First-principles data

gas-phase reaction BMe2(OCH2CF3) → BMe2 + OCH2CF3 | a collision-limit estimate on CCSD(T)//PBE0-D3(BJ) (remark: not checked against measurements) | log10 of an upper bound on the high-pressure rate constant in s⁻¹ (200 °C): -44.0 | log10 of an upper bound on the high-pressure rate constant in s⁻¹ (300 °C): -32.7 | log10 of an upper bound on the high-pressure rate constant in s⁻¹ (400 °C): -24.8
the gas-phase reaction LaCp3(NHMe2) → LaCp3 + HNMe2 | a collision-limit estimate on ωB97M-V//PBE0-D3(BJ) (remark: not checked against measurements) | log10 of an upper bound on the high-pressure rate constant in s⁻¹ (200 °C): 8.9 | log10 of an upper bound on the high-pressure rate constant in s⁻¹ (300 °C): 10.5 | log10 of an upper bound on the high-pressure rate constant in s⁻¹ (400 °C): 11.6